First-principles data

[r2SCAN+rVV10//rev-vdW-DF2] BH2OC(CH3)(CHC(CH3)(O))* → BH2* + acac* on Rh(111), acac: acetylacetonate (remark: not checked against measurements; the slab's lower magnetic state isn't used): reaction energy (each species adsorbed separately) = 0.08 eV
[r2SCAN+rVV10//rev-vdW-DF2] CC(O)O(a) → CO2(a) + C(a) on the molybdenum (321) surface (remark: not checked against measurements): reaction energy (each species adsorbed separately) = 0.02 eV
[HSE06-D3(BJ)//r2SCAN+rVV10] hydroxylated m-ZrO2(-111) surface (4.5 bridging OH/nm²), reaction O-H* + Ru(tmm)(CO)3 → O-Ru(CO)3(tmm·H)* (Ru(tmm)(CO)3 = tricarbonyl(trimethylenemethane)ruthenium) at a full inhibitor layer of 3-hexyne (bound by hexyne + H* → C6H11*; 3.0 per nm²), 1.33 nm² surface unit cell (remark: not checked against measurements): reaction energy (from the separated reactants to the adsorbed products) = 2.56 eV
[optB88-vdW//rev-vdW-DF2] SiCl2CH3* dissociation into CH3* and SiCl2* on the Ni/Si-terminated NiSi(111) surface (remark: not checked against measurements): reaction energy (each species adsorbed separately) = -0.38 eV